Simulation summary

bare InP(110) slab, recoil ejection of P from the surface, P bonded to 3 In atoms of the slab and 0.01 Å lower than the highest atom, initial velocity along the outward normal, 1.47 nm² supercell, T = 0 K
functional: r²SCAN molecular dynamics
remark: not checked against measurements
recoil energy at the ejection threshold: 6.45 eV
minimum recoil energy for ejection over the removal energy at frozen geometry: 1.19

WSi2 (space group I4/mmm), free-standing 4.09 nm thick (110) film, 18 atomic layers, 300 K, current along [1-10]
functional: PBEsol on rescaled r²SCAN geometries
remark: not checked against measurements
ballistic conductance per unit width: 13.1 G₀/nm
ballistic conductance normalised to cross-sectional area: 0.249 ×10¹⁵ S/m²
area-normalized ballistic conductance relative to bulk: 1.81
electrical conductivity normalized to the bulk value for the same constant relaxation time: 1.07

zircon-type ZrSiO4, Ta-for-Si substitution
functional: HSE
remark: the carriers may be the host's own; a charge may not be stable; a further charge may be stable; this method missed its lab check
q_min (lowest stable charge state): -3 e

a shorted capacitor of wurtzite AlN (0001) between Ru(0001) electrodes, 8 cation planes thick, hcp Ru strained to fit the film, abrupt single-domain model, with 1/3 N removed for each outermost cation at its top interface, polarized away from the top interface
functional: RPBE on r²SCAN+rVV10 geometries
remark: not checked against measurements; includes any change in the interface's reconstruction
energy change from the stoichiometric interface (relative to N2 at 0 K, uncorrected): 2.09 eV per N removed

wurtzite BeO (space group P63mc, #186), Hf interstitial migration, path: the lowest for long-range travel within one plane, charge +4
functional: r²SCAN
remark: a rival form or path lies close; not checked against measurements
migration barrier at a hydrostatic volumetric strain of -1.5%: 2.156 eV
migration barrier at a hydrostatic volumetric strain of +1.5%: 2.100 eV
E_m at -2% biaxial (001) in-plane strain: 1.694 eV
E_m at +2% biaxial (001) in-plane strain: 2.476 eV
E_m under [100] uniaxial stress at -1% strain (most favourable orientation): 2.003 eV
E_m under [100] uniaxial stress at +1% strain (most favourable orientation): 2.121 eV

reaction AlH(iPr-amd)* → AlH* + iPr-amd* on Al/Cu-terminated θ-CuAl2(101), iPr-amd: N,N'-diisopropylacetamidinate
functional: r²SCAN+rVV10//rev-vdW-DF2
remark: the same calculation in rev-vdW-DF2 missed its lab check
energy barrier for the surface reaction from the adsorbed initial state: 0.85 eV

single Pd atom adsorbed on Au(100)
functional: RPBE
remark: the same calculation in r2SCAN+rVV10 missed its lab check on metal adatoms
adsorption energy relative to the free atom (negative = bound): -2.656 eV

monoclinic ZrO2 (space group P21/c), Ag on Zr's site, net spin 1 μB at charge -2 and 0 μB at charge -3
functional: HISS
remark: this method missed its lab check
transition level ε(−2/−3) measured from the VBM: 3.33 eV
transition level ε(−2/−3) measured down from the CBM: 2.80 eV

GaN, B-for-Ga substitution neighboring an Al-for-Ga substitution, charge +1, spin 1/2, about Cs symmetry, nucleus: B with 3 N at 1.53 Å, part of the defect, 2.77 Å from the atom with the most spin
functional: r²SCAN on HSE06 geometries
C_Q(¹¹B): 3.64 MHz
Voronoi spin population of the atom: -0.003 electrons

additional N atom in a-Ti35Si22N43, in one cell, at the highest saddle of the easiest endless path, with nearby atoms Si 1.71, Ti 1.92, Ti 2.15 Å away
functional: r²SCAN
remark: a learned potential made the glass
imaginary vibrational wavenumber of the nitrogen atom in a frozen host matrix, lowest of three modes: 278 cm^-1
middle of the three N normal-mode frequencies in a rigid host: 389 cm^-1
nitrogen vibrational wavenumber in the fixed host (highest of three modes): 848 cm^-1

Si0.5Ge0.5(100) surface with OH bound to the Si atom and H to the Ge atom of each dimer, on alternating sides of the row, O atom (bonded to Ru; one of 2 alike) of intact adsorbed RuO4, θ = 0.82 nm⁻²
functional: PBEsol ΔSCF on r²SCAN+rVV10 geometries
remark: its lab check passed, but had no case like this; one random arrangement of the alloy; at best metastable, as a reacted form is lower; a bond of the surface opens; less sure, as electrons probably drifted into a level that the hole pulls down
O 1s core ionization energy (relative to the vacuum level of the surface with no adsorbate, calibrated using one experimental peak): 535.03 eV

a-Al3O3N, reaction Al-O + H2 → Al-H + H-O of one molecule with one Al-O bond, one site selected as typical, initial bond length 1.76 Å, attacked Al linked to 2 O and 2 N, leaving-group O to 3 Al at 93° and 137° to the bond being broken
functional: rev-vdW-DF2 on r²SCAN+rVV10 geometries
remark: the same calculation in r2SCAN+rVV10 missed its lab check on reaction energies; a learned potential made the glass; other bonds change too; the search is unsure in glasses with a metal; the attacked bond doesn't fully break
reaction energy ΔE referenced to the isolated molecule and the bare glass, negative if favorable: 2.14 eV